Calculated properties

With r2SCAN, we obtain for Ti<sub>6</sub>Ru<sub>6</sub>OsAl [R-3] a ΔH<sub>f</sub> of -0.8 eV/atom.
Calculations on CsAgTeSe<sub>2</sub> [C2/m] with r2SCAN+rVV10 yield a ΔH<sub>f</sub> of -0.6 eV/atom.
Calculations on MgZnInIrTeO<sub>8</sub> [P2<sub>1</sub>] with HSE06 yield a ΔH<sub>f</sub> of -1.4 eV/atom.
Calculations on Be<sub>2</sub>B<sub>7</sub>N<sub>7</sub>Te<sub>2</sub> [P3] with r2SCAN yield a ΔH<sub>f</sub> of -1.1 eV/atom.
Calculations on Ni<sub>3</sub>SnGe<sub>2</sub> [Immm] with r2SCAN yield a ΔH<sub>f</sub> of -0.2 eV/atom.
With r2SCAN, we obtain for NbVC<sub>2</sub> [R-3m] a ΔH<sub>f</sub> of -0.5 eV/atom.
When AlAs (F-43m) is measured, the formation enthalpy is -116.3 kJ/mol (298.15 K). Calculations on aluminum arsenide [P6<sub>3</sub>] with r2SCAN+rVV10 yield a ΔH<sub>f</sub> of -0.6 eV/atom.
Calculations on AgScHfSe<sub>4</sub> [Pm] with HSE06 yield a ΔH<sub>f</sub> of -1.4 eV/atom.
Experiment gives Fe2Mo3O12 (P21/c) a formation enthalpy of -702 kcal/mol (298 K). With r2SCAN+U, we obtain for ferric molybdate [R-3] a ΔH<sub>f</sub> of -1.9 eV/atom.
Calculations on MnAuS<sub>2</sub> [P-6m2] with r2SCAN yield a ΔH<sub>f</sub> of -0.5 eV/atom.
Calculations on barium hydride iodide [P4/nmm] with r2SCAN+rVV10 yield a ΔH<sub>f</sub> of -1.5 eV/atom.
Calculations on HfTi<sub>12</sub> [P-6] (non-spin-polarized) with r2SCAN yield a ΔH<sub>f</sub> of 0.0 eV/atom.
With r2SCAN, we obtain for NiIr<sub>3</sub>Si<sub>4</sub> [P2<sub>1</sub>/m] a ΔH<sub>f</sub> of -0.7 eV/atom.
With r2SCAN, we obtain for HfAs2 [P4/nmm] a ΔH<sub>f</sub> of -0.8 eV/atom.
Calculations on Os<sub>2</sub>TiSi [Fm-3m] with r2SCAN+rVV10 yield a ΔH<sub>f</sub> of -0.7 eV/atom.
With HSE06, we obtain for Li<sub>4</sub>CaLa<sub>2</sub>Al<sub>2</sub>N<sub>6</sub> [C2/m] a ΔH<sub>f</sub> of -1.0 eV/atom.
Calculations on Hg<sub>3</sub>CdTe<sub>4</sub> [P-43m] with r2SCAN+rVV10 yield a ΔH<sub>f</sub> of -0.2 eV/atom.
Calculations on Hf3Os2Sb2 [I4/mmm] with r2SCAN yield a ΔH<sub>f</sub> of -0.5 eV/atom.
Calculations on Ca<sub>20</sub>Si<sub>8</sub>O<sub>33</sub>(CO<sub>3</sub>)<sub>3</sub> [P1] with r2SCAN yield a ΔH<sub>f</sub> of -3.1 eV/atom.
Measurements on CaB2O4 (Pbcn) find a formation enthalpy of -2077 kJ/mol, or -3.075 eV/atom (298 K). With r2SCAN, we obtain for calcium metaborate [I422] a ΔH<sub>f</sub> of -2.6 eV/atom.
With r2SCAN, we obtain for calcium pyroarsenate [P4<sub>1</sub>2<sub>1</sub>2] a ΔH<sub>f</sub> of -2.3 eV/atom.
With HSE06, we obtain for CuZn<sub>2</sub>BS<sub>4</sub> [I-42m] a ΔH<sub>f</sub> of -0.7 eV/atom.
Calculations on Rb<sub>2</sub>Pt<sub>3</sub>SnTe<sub>6</sub> [R-3m] with vdW-DF-cx yield a ΔH<sub>f</sub> of -0.5 eV/atom.
With r2SCAN, we obtain for SrCuN [Pnma] a ΔH<sub>f</sub> of -0.6 eV/atom.